DFT results

[optB88-vdW] fluorite-type LuH2 (Fm-3m), neutral H vacancy, 24-atom cell: DOS near EF (about ±0.4 eV) = 0.242 states/eV per atom
[r²SCAN] HfGe3Si4O16 (P1): formation energy = -2.57 eV atom⁻¹